Calculated properties

| crystal | symmetry | system | method | remark | result |
|---|---|---|---|---|---|
| OH-terminated m-HfO₂(-111) (terminal OH: 2.3 nm⁻², bridging OH: 2.3 nm⁻²) | - | O atom (in Br2HHfO; bonded to H and Hf, and to Hf of the surface) of the adsorbed product of the step O-HfBr3* + H2O → O-HfBr2(OH)* + HBr (earlier: HfBr4 binds at O-H and loses Br as HBr), coverage = 0.76/nm2 | r2SCAN ΔSCF on r2SCAN+rVV10 geometries | not checked against measurements; the product may have lower forms | O 1s XPS peak shift in binding energy, referenced to O with 2 bonded H neighbours in H₂O vapour -3.14 eV; initial-state component of the O 1s binding energy shift with respect to O coordinated by 2 H atoms in gaseous H₂O 0.19 eV; core-hole screening part of the O 1s CLS relative to O coordinated to 2 H in an isolated H₂O molecule -3.33 eV |
| alpha-Al₂O₃ | - | Ge on the Al site next to Y on the Al site, charge +1, atom: O with 2 Al at 1.86 to 1.91 Å, 1 Ge at 1.94 Å and 1 Y at 2.35 Å, 1.9 Å from the defect | r2SCAN ΔSCF | such values missed their lab check | O 1s core-level shift (CLS) referenced to the ideal bulk crystal 0.37 eV; initial-state contribution to the O 1s core-level shift relative to the perfect crystal 0.74 eV; final-state relaxation contribution to the O 1s BE shift from the perfect-lattice value -0.37 eV |
| Al₂O₃ on In₃GaZn₂O₈ (both amorphous) | - | O atom (bonded to 1 H at 0.97 Å, 1 Al at 2.08 Å, 1 Zn at 2.08 Å and 1 Ga at 2.12 Å; bonded to the added H; 0.6 Å into the amorphous In3GaZn2O8 from the interface) at Ti on In's site with added H (charge +2; 1.9 Å into the amorphous In3GaZn2O8 from the interface) in a stack | HSE06 ΔSCF | atoms' shifts narrowly missed their lab check; one small model of the interface | ΔEB(O 1s) relative to the same atom in the defect-free system 2.39 eV |
| amorphous ternary oxide containing gallium and zinc in a mole ratio of 2 to 1 | - | O atom (of a hydroxyl; neighbours Zn at 1.91 Å (which has 4 O), Ga at 2.03 Å (5 O); H at 0.974 Å; 0.97 Å from the defect) at interstitial H (charge +1; as a hydroxyl; nearest metals Zn at 2.4 Å, Zn at 2.5 Å, Ga at 2.6 Å, Zn at 2.7 Å and Ga at 3.0 Å) | LAK ΔSCF on r2SCAN geometries | a learned potential made the glass; includes a lasting rearrangement of the glass; without the cell's charged background, about 0.2 eV higher per unit of positive charge | O 1s core-level shift (CLS) from the mean O binding energy in the pristine film 1.06 eV |
| hydroxylated hexagonal La2O3(0001), with 10.0 OH per nm² | - | surface O atom (bonded to H and 2 La, and to Zr of the adsorbate; level with the adsorbate-free surface's top heavy atom) beside the adsorbed product of the step O-Zr(NMe2)3* + H2O → O-Zr(NMe2)2(OH)* + HNMe2 (earlier: Zr(NMe2)4 binds at O-H and loses NMe2 as HNMe2), coverage 0.83 per nm² | HSE06 ΔSCF on r2SCAN+rVV10 geometries | its lab check passed, but had no case like this; one of several forms of this termination; the surface is metastable, as it has a lower form; the substrate's O line converged slowly; the product may have lower forms; a little less sure, as it converged slowly | O 1s relative binding energy (substrate line set to zero) 2.70 eV |
| amorphous HfO2 on amorphous InGaZnO4 | - | O atom (bonded to 1 H at 0.97 Å and 2 Hf at 2.09 to 2.22 Å; bonded to the added H; 6.0 Å into the amorphous HfO2 from the interface) at an O vacancy with added 2 H (charge +4; 5.3 Å into the amorphous HfO2 from the interface) in a stack | r2SCAN ΔSCF on HSE06 geometries | atoms' shifts narrowly missed their lab check; one small model of the interface; includes a wider rearrangement of the stack; the passivant doesn't stay bonded at the defect | oxygen 1s binding energy minus its average over the interior of the amorphous HfO₂ lacking the defect 2.22 eV |
| amorphous ternary oxide containing gallium and zinc in a mole ratio of 1 to 1 | - | O atom (neighbours Ga at 1.87 Å (which has 4 O), Zn at 1.99 Å (4 O), Zn at 2.04 Å (4 O), Zn at 2.08 Å (4 O)), quenched structure 8, no defects | LAK ΔSCF on r2SCAN geometries | not checked against measurements; a learned potential made the glass | O 1s core-level shift (CLS) from the mean O binding energy in the pristine film 0.20 eV |
| β-Si₃N₄(0001) slab terminated by 6.0 OH and 6.0 NH per square nanometer of surface | - | O atom (bonded to C and Al; accepting 2 H bonds from O) of intact adsorbed AlMe2(OiPr), coverage = 0.67/nm2 | r2SCAN ΔSCF on r2SCAN+rVV10 geometries | not checked against measurements; the surface is metastable, as it has a lower form | chemical shift ΔEb of the O 1s photoelectron line, taking O attached to C and Al in gas-phase AlMe₂(OiPr) as zero -0.10 eV; initial-state part of the O 1s shift (relative to O bonded to C and Al in gaseous AlMe2(OiPr)) 1.06 eV; final-state (screening) part of the O 1s shift (relative to O bonded to C and Al in gaseous AlMe2(OiPr)) -1.16 eV |
| amorphous In-Ga-Zn oxide (In:Ga:Zn = 1:3:6) | - | O atom (neighbours Zn at 1.92 Å (which has 3 O), Zn at 1.99 Å (3 O), Zn at 2.01 Å (4 O), Zn at 2.09 Å (4 O); 2.86 Å from the defect) at an O vacancy holding one H (charge -1; as H on metal; the missing O was bonded to 1 Ga and 2 Zn; nearest metals Ga at 1.8 Å, Zn at 1.9 Å, Zn at 2.5 Å, Ga at 2.9 Å and Zn at 3.4 Å) | HSE06 ΔSCF on r2SCAN geometries | not checked against measurements; a learned potential made the glass; it may ionize in a larger cell; metals trap two of the electrons, and in HSE06 such forms are almost never as stable as charge +1; without the cell's charged background, about 0.2 eV higher per unit of positive charge | O 1s core-level shift (CLS) from the mean O binding energy in the pristine film -0.05 eV |
| monoclinic ZrO2 | P21/c | Hf on Zr's site next to Ta on Zr's site, charge +1, atom: O with 1 Ta at 2.07 Å, 2 Zr at 2.18 to 2.32 Å and 1 Hf at 2.29 Å, 2.1 Å from the defect | r2SCAN ΔSCF | such values missed their lab check | oxygen 1s core-electron binding energy minus its value at the same site in the defect-free lattice 0.43 eV; O 1s XPS chemical shift vs. the mean of all oxygen sites in the defect-free crystal 0.66 eV; initial-state contribution to the O 1s core-level shift relative to the same site in the perfect crystal 0.44 eV; ΔEB(O 1s) due to final-state effects (vs. the same site in the pristine host) -0.01 eV |
| amorphous ternary oxide containing gallium and zinc in a mole ratio of 5 to 1 | - | O atom (neighbours Ga at 1.85 Å (which has 5 O), Ga at 1.90 Å (3 O), Zn at 1.97 Å (5 O); 3.24 Å from the defect) at an O vacancy (charge 0; the missing O was bonded to 3 Ga; nearest metals Ga at 1.5 Å, Ga at 1.7 Å, Ga at 2.9 Å, Ga at 3.0 Å and Zn at 3.5 Å) | LAK ΔSCF on r2SCAN geometries | not checked against measurements; a learned potential made the glass | O 1s core-level shift (CLS) from the mean O binding energy in the pristine film -0.66 eV |